gas-phase ion-pair formation e⁻ + IrCp(PH3) → IrCp⁻ + PH3⁺ + e⁻ by CCSD(T)//ωB97X-D3(BJ) (remark: not checked against measurements) => thermochemical threshold energy at 0 K 10.96 eV
gas-phase dissociative ionization e⁻ + PdCl2(tmeda) → PdCl2 + tmeda⁺ + 2 e⁻, tmeda: tetramethylethylenediamine by ωB97M-V//ωB97X-D3(BJ) (remark: not checked against measurements) => thermochemical threshold energy at 0 K 10.38 eV
the gas-phase ion-pair formation e⁻ + WCl5(py) → WCl5⁻ + pyridine⁺ + e⁻, py: pyridine by ωB97M-V//ωB97X-D3(BJ) (remark: not checked against measurements) => thermochemical threshold energy at 0 K 6.86 eV
gas-phase dissociative electron attachment e⁻ + Sn(dmae)2 → Sn(dmae) + dmae⁻, dmae: 2-dimethylaminoethoxo by r²SCAN-D4//ωB97X-D3(BJ) (remark: not checked against measurements) => thermochemical threshold energy at 0 K 2.17 eV